crystal & system & theory & remark & result \\
\hline
gaseous TeEtF & name: ethylfluorotellurium & B2GP-PLYP-D3(BJ)//ωB97X-D3(BJ) & not checked against measurements & vertical ionization energy 8.34 eV; adiabatic ionization energy 8.28 eV; vertical electron affinity 0.20 eV; adiabatic electron affinity 0.95 eV; anion vertical detachment energy 1.82 eV \\
gaseous HfCp(NH2)2 & name: diamido(cyclopentadienyl)hafnium & B2GP-PLYP-D3(BJ)//ωB97X-D3(BJ) & not checked against measurements & vertical ionization energy 5.76 eV; adiabatic ionization energy 5.50 eV \\
gaseous SnF4(OH2) & name: aquatetrafluorotin & B2GP-PLYP-D3(BJ)//ωB97X-D3(BJ) & not checked against measurements & vertical ionization energy 14.16 eV; vertical electron affinity 0.81 eV; adiabatic electron affinity (the anion is in loosely held pieces) 2.25 eV; anion vertical detachment energy (the anion is in loosely held pieces) 4.53 eV \\
gaseous ZrCl & name: zirconium monochloride & ωB97M-V//ωB97X-D3(BJ) & a ground state's spin is unsure & vertical ionization energy 6.63 eV \\
gaseous TeHMe & name: hydrido(methyl)tellurium & PBE0-D3(BJ)//ωB97X-D3(BJ) & not checked against measurements & vertical ionization energy 8.32 eV; adiabatic ionization energy 8.30 eV \\
gaseous LaCl2(NEtMe) & name: dichloro(ethylmethylamido)lanthanum & B2GP-PLYP-D3(BJ)//ωB97X-D3(BJ) & not checked against measurements & vertical ionization energy 8.32 eV; adiabatic ionization energy 7.53 eV; vertical electron affinity 0.88 eV; adiabatic electron affinity 0.95 eV; anion vertical detachment energy 1.08 eV \\
gaseous MgCpH & name: (cyclopentadienyl)hydridomagnesium & B2GP-PLYP-D3(BJ)//ωB97X-D3(BJ) & not checked against measurements & vertical ionization energy 9.00 eV; adiabatic ionization energy 8.54 eV \\
gaseous CH2=CF & name: 1-fluorovinyl radical & r2SCAN-D4//ωB97X-D3(BJ) & not checked against measurements & vertical ionization energy 10.45 eV; vertical electron affinity 0.53 eV; anion vertical detachment energy 1.92 eV \\
gaseous ZrCl4(PMe3) & name: tetrachloro(trimethylphosphine)zirconium & ωB97M-V//ωB97X-D3(BJ) & not checked against measurements & vertical ionization energy 9.45 eV; adiabatic ionization energy 8.46 eV; vertical electron affinity 0.94 eV; adiabatic electron affinity 1.42 eV; anion vertical detachment energy 1.77 eV \\
gaseous B(GeH3)Cl2 & name: dichloro(germyl)borane & PBE0-D3(BJ)//ωB97X-D3(BJ) & not checked against measurements & vertical ionization energy 10.24 eV; adiabatic ionization energy 9.39 eV; vertical electron affinity 0.46 eV; adiabatic electron affinity 0.87 eV; anion vertical detachment energy 1.51 eV \\
gaseous Mo(MeCp)(CO) & name: carbonyl(methylcyclopentadienyl)molybdenum & PBE0-D3(BJ)//ωB97X-D3(BJ) & a ground state's spin is unsure & vertical ionization energy 6.47 eV; adiabatic ionization energy 6.24 eV \\
gaseous TiH2F2 & name: difluorodihydridotitanium & r2SCAN-D4//ωB97X-D3(BJ) & not checked against measurements & vertical ionization energy 11.68 eV; adiabatic ionization energy (the cation is rearranged) 8.23 eV; vertical electron affinity 1.10 eV; adiabatic electron affinity 1.50 eV; anion vertical detachment energy 1.80 eV \\
gaseous BH2Ph & name: phenylborane & r2SCAN-D4//ωB97X-D3(BJ) & not checked against measurements & vertical ionization energy 9.37 eV; adiabatic ionization energy 8.98 eV; vertical electron affinity 0.57 eV; adiabatic electron affinity 0.72 eV; anion vertical detachment energy 0.72 eV \\
gaseous GaCl3(PMe3) & name: trichloro(trimethylphosphine)gallium & PBE0-D3(BJ)//ωB97X-D3(BJ) & not checked against measurements & vertical ionization energy 9.57 eV; adiabatic ionization energy 8.94 eV; adiabatic electron affinity 0.59 eV; anion vertical detachment energy 2.36 eV \\
gaseous NbF4(NCO) & name: tetrafluoro(isocyanato)niobium & r2SCAN-D4//ωB97X-D3(BJ) & not checked against measurements & vertical ionization energy 11.95 eV; adiabatic ionization energy 10.68 eV; vertical electron affinity 1.33 eV; adiabatic electron affinity 2.04 eV; anion vertical detachment energy 2.53 eV \\
gaseous SnH(OH)3 & name: hydridotrihydroxotin & PBE0-D3(BJ)//ωB97X-D3(BJ) & not checked against measurements & vertical ionization energy 10.85 eV; adiabatic ionization energy 10.15 eV; adiabatic electron affinity 0.63 eV; anion vertical detachment energy 2.11 eV \\